Computed values

According to r2SCAN, cubic Cu6In2N (copper indium nitride) (Fm-3m, cubic) has an E_form of 0.20 eV per atom.